Computed values

| Compound | Space group | Case | Theory | Result |
|---|---|---|---|---|
| Ca3Ni8In | R3m | at 20 GPa | DFT-r2SCAN | density of states within about 0.4 eV of the Fermi level 0.661 states/eV per atom |
| Ta12RhAuSb2 | Pmm2 | - | DFT-r2SCAN | density of states within about 0.4 eV of the Fermi level 0.761 states/eV per atom |
| Ag2 Au1 Pd1 Sn2 | P4/nmm | - | rMS-RPBEl | density of states within about 0.4 eV of the Fermi level 0.323 states/eV per atom |
| Mn1 Ni2 | C2/m | +2.25% [010] uniaxial strain, lateral dimensions fixed | DFT-PBEsol | density of states within about 0.4 eV of the Fermi level 1.185 states/eV per atom; largest spin moment on one atom 2.829 μB; energy relative to the unstrained cell 4.879 meV/atom; uniaxial stress, positive in tension 6.566 GPa |
| C2 P2 Sc3 V1 | P-3m1 | - | HSEsol | density of states within about 0.4 eV of the Fermi level 0.305 states/eV per atom |
| Ba3 O10 Sr1 Ti4 | I4/mmm | - | DFT-PBEsol | density of states within about 0.4 eV of the Fermi level 0.368 states/eV per atom; spin polarisation near the Fermi level 2.58 %; shear modulus (Hill average) 76.82 GPa; Young's modulus (Hill average) 193.4 GPa; elastic constant C11 305.6 GPa; elastic constant C12 102.2 GPa |
| LuSe5 | Cmcm | at 4.5 GPa | HSE06+D3(BJ) | density of states within about 0.4 eV of the Fermi level 0.319 states/eV per atom |
| Al1 Ir6 Mg5 | Immm | - | r²SCAN+SOC | density of states within about 0.4 eV of the Fermi level 0.650 states/eV per atom |